DFT results

Calculations on a sheet of CoSbS3 in C2/m (2 layers) with r²SCAN+rVV10 yield a mean nearest-neighbour (NN) spacing of 2.316 Å, an out-of-plane distance between the outermost atoms of 9.159 Å and an average interlayer spacing of 6.150 Å. With DFT-r2SCAN, we obtain for the (110) surface of N1 Ti1 W1 in I41md (t_film = 8.9 Å) a mean nearest-neighbour (NN) spacing of 2.004 Å, a film thickness measured between the outermost atomic centers of 7.587 Å and a minimum interatomic distance of 1.861 Å. With DFT-r2SCAN, we obtain for the (110) surface of In1 Ni1 Ti1 Zn1 in F-43m (t_film = 8.7 Å) a mean nearest-neighbour (NN) spacing of 2.564 Å, a film thickness measured between the outermost atomic centers of 7.521 Å and a minimum interatomic distance of 2.450 Å. With DFT-r2SCAN, we obtain for the (10-11) surface of Nb4 Rh1 in R-3m (t_film = 11.4 Å) a mean nearest-neighbour (NN) spacing of 2.642 Å, a film thickness measured between the outermost atomic centers of 10.11 Å and a minimum interatomic distance of 2.489 Å.